Q: What does LDA give for K₃H₂F in I4/mmm, no. 139?
A: The theoretical widest gap near the Fermi level is 3.596 eV and the theoretical gap between filled and empty levels is 3.596 eV.

Task: estimate the r²SCAN+D3(BJ)-ATM result for the (100) surface of K2PtAs2 in Cmcm (12.6 Å film).
Answer: surface energy 0.43 J/m2

Task: estimate the HSE06 result for the (110) facet of Ti₄Co₅Ag in P4/mmm, no. 123 (8.4 Å thick) (remark: doubtful: it includes the strain energy of another functional's geometry).
Answer: surface energy 1.92 J/m2

Q: What does r²SCAN give for a two-dimensional structure of ZrTiSnS₆?
A: The lattice constant a is 6.254 Å and the height between the outermost atoms is 2.865 Å.

Task: estimate the r²SCAN result for the (101) facet of Hf₅Fe₄Ga in P4/mmm, no. 123 (9.2 Å thick).
Answer: theoretical band gap 0.00 eV

Q: What does HSE06 give for Rb₂PdCl₃I in Amm2, no. 38?
A: The theoretical smallest direct gap is 2.404 eV.

Q: What does HSE06 give for a (110)-cut slab of Fe₅CoNi₄ (~8 Å thick ({310} of the parent tetragonal lattice)) (remark: doubtful: the cells may be in different spin or electronic states, so their differences needn't come from the stated change)?
A: The work function is 4.12 eV.

Q: What does r²SCAN give for NiPt3Si4 in Pm?
A: The bulk modulus is 188 GPa.